DFT results

* L21 Co2FeAl, silver incorporated on the cobalt sublattice, 1 out of 16: DFT (PBEsol) lattice constant a 5.669 Å, average distance from the dopant site to its 8 nearest neighbors 2.538 Å, atomic volume change ΔΩ/Ω0 2.244 %
* lonsdaleite silicon, sodium on a lattice site, 1 out of 36: r2SCAN meta-GGA lattice constant a 3.847 Å, lattice parameter c 6.382 Å, average distance from the dopant site to its 4 nearest neighbors 2.741 Å, atomic volume change ΔΩ/Ω0 1.665 %
* CN (space group Pnnm), selenium incorporated on the nitrogen sublattice, 1 out of 32: HSE06 hybrid DFT lattice constant a 3.955 Å, unit-cell parameter b 5.343 Å, lattice parameter c 2.374 Å, average distance from the dopant site to its 3 nearest neighbors 1.912 Å, atomic volume change ΔΩ/Ω0 3.369 %
* Sc4N2Se3 (space group C2/m), arsenic incorporated on the nitrogen sublattice, 1 out of 6: r2SCAN meta-GGA lattice constant a 12.66 Å, unit-cell parameter b 3.693 Å, lattice parameter c 9.522 Å, average distance from the dopant site to its 4 nearest neighbors 2.564 Å, atomic volume change ΔΩ/Ω0 4.221 %